- tetragonal tristrontium aluminate(101) surface (I4/mmm, #139), film thickness 11.0 Å: TASK IP 4.2 eV
- tetragonal Ni9Al3C (P4/mmm, #123), Pb on the Al site (site 1 of 2), Pb doping level: 16.7%: DFT-r2SCAN a 3.692 Å, unit-cell edge length c 10.62 Å, average of the 12 shortest interatomic distances from the doping site 2.617 Å, atomic volume change ΔΩ/Ω_0 3.409 %
- monoclinic NdSBr(010) surface (P2_1/c, #14), film thickness 10.5 Å: MACE-MPA-0 (machine-learned potential) surface energy per unit area 0.7 J/m²
- orthorhombic GaAl3P2As2 (Amm2, #38), Sn on the As site, sublattice concentration 1/8: DFT-PBEsol (remark: doubtful) cell spin magnetic moment 0.202 μB, largest on-site spin moment 0.040 μB